Computed values

β-iron disilicide by GGA-PBEsol → arithmetic mean of the Voigt and Reuss shear moduli 137.3 GPa, Young's modulus E in the Hill approximation 333.6 GPa, Poisson's ratio (Voigt–Reuss–Hill average) 0.215, polycrystalline P-wave velocity 8.614 km/s, isotropic aggregate V_S 5.191 km/s; vs measured: Young's modulus = 205 GPa
Sn2Ge3Te5 (Immm) by r²SCAN → volume 28.9 Å³/atom
KTlI2 (R-3m, No. 166), at 2 GPa by DD-RSH-CAM → theoretical direct band gap 4.354 eV
carbon dioxide-III, at 8 GPa by HISS → theoretical bandgap energy 9.11 eV
Ba2Ag3Se2P2 (I4/mmm, No. 139) by GGA-PBEsol → volume 24.6 Å³/atom
ScNiAl2 (Cmcm, No. 63), +3.6% uniaxial strain along [100], other dimensions held by LDA → DOS within ~0.2 eV of E_F 0.485 states/eV per atom
Ru3Ni2Co2 (R-3m, No. 166) by MACE-MPA-0 (machine-learned potential) → bulk elastic modulus 233 GPa
Fe2CoAl2Ga2 (Fmmm, No. 69), -4.5% biaxial strain in the (001) plane by HSE → theoretical bandgap energy 0.00 eV
Ba2CrNbO6 (Fm-3m, No. 225) by TASK (remark: not the ground state) → net spin moment 0.30 Bohr magnetons per atom
Ga2Al2NP3 (Cm, No. 8) by GGA-PBEsol → isotropic aggregate V_S 3.977 km/s, Debye temperature Θ_D from the average sound velocity 508.2 K
YRh2GaSi (P4/nmm, No. 129) by HSE → E_f -1.18 eV atom⁻¹
CdGa2GeAs4 (I-42m) by r²SCAN → hole conductivity effective mass (directional harmonic mean) 0.084 m_0, arithmetic mean of the Voigt and Reuss shear moduli 38.64 GPa, Young's modulus E in the Hill approximation 97.12 GPa, C11 103.9 GPa, C12 48.68 GPa
WMo4Si3 (I4/mcm, No. 140) by r²SCAN → R at 589 nm 50.94 %, refractive index at a wavelength of 589 nm 3.545, refractive index at a wavelength of 193 nm 2.171, optical constant k at λ = 193 nm 2.118
IrAg7 (Fm-3m, No. 225), at 12 GPa by optB86b-vdW → theoretical bandgap energy 0.00 eV
C2H6N10S2 (P-1, No. 2) by r²SCAN-L → theoretical bandgap energy 2.42 eV
WMoSSe3 (Pm, No. 6), +1.6% uniaxial strain along [010] by PBE0@PBE → theoretical direct band gap 2.426 eV
Cu2HgGeS2Te2 (Fmm2) by r²SCAN → unit cell dimension a 8.292 Å, lattice parameter b 8.337 Å, c-axis length 11.20 Å, mass density 6.176 g cm⁻³, average nearest-neighbor distance ⟨d_NN⟩ 2.423 Å
BaSc2Te4O12 (P-1), -3.6% uniaxial strain along [100], other dimensions held by sX-LDA → theoretical direct band gap 4.557 eV, median energy of optical excitations 8.559 eV
Sc2In3AlN6 (P3m1), +3.6% biaxial strain in the (0001) plane by PET-MAD-S 1.6 (machine-learned potential) → E_strain 40.32 meV/atom, mean in-plane stress (negative in compression) 14.79 GPa
Nb3WSi2C6 (P3m1, No. 156), +1.5% shear strain between [11-20] and [0001] by r²SCAN → average nearest-neighbor distance ⟨d_NN⟩ 1.985 Å, shortest C–X distance (X in the first shell) 1.891 Å, longest C–X distance (X = first-shell neighbor) 2.117 Å
BaCaMg4As4 (Cmmm, No. 65) by HSE → volume 24.5 Å³/atom
Nb12InAl3 (Pmmm, No. 47), +1.5% uniaxial strain along [010] by r²SCAN → volume 17.8 Å³/atom
Ni2SiSe4 (Fd-3m, No. 227) by r²SCAN → Poisson's ratio (Voigt–Reuss–Hill average) 0.380
LaW2Si2C (P4/mmm, No. 123) by RPA@r²SCAN → E_f -0.38 eV atom⁻¹
TlAgMnSnI6 (R3) by HSE → onset energy of strong light absorption (abs. coeff. 10/μm) 3.392 eV, R at 589 nm 18.16 %, refractive index at a wavelength of 589 nm 2.485, optical constant k at λ = 589 nm 0.000, refractive index at a wavelength of 193 nm 1.917, optical constant k at λ = 193 nm 1.610
HfTi4W5 (P4/mmm, No. 123) by SevenNet-0 (machine-learned potential) → arithmetic mean of the Voigt and Reuss shear moduli 39.37 GPa, Young's modulus E in the Hill approximation 111.0 GPa, C11 265.4 GPa, C12 171.3 GPa, C13 187.4 GPa, C33 227.4 GPa
cadmium metaniobate (C2/m, No. 12), -3.6% biaxial strain in the (001) plane by HSE → theoretical bandgap energy 4.92 eV
LiNb13O33 (C2/m, No. 12), +1.5% shear strain between [100] and [010] by r²SCAN+D3(BJ) → shear component of the stress tensor 0.254 GPa
BaCaSnBiO6 (F-43m), on the lattice of BaSrSnBiO6 by WC → theoretical bandgap energy 0.00 eV
Ta2WB6 (R-3m), -2% uniaxial strain along [11-20] by PET-OMat-S (machine-learned potential) → volume 9.0 Å³/atom
AgSbSe (Pnma, No. 62), +0.8% uniaxial strain along [001] by GGA-PBEsol → volume 28.5 Å³/atom
Ag5SbO4S (P4/nmm) by HSE → theoretical direct band gap 1.319 eV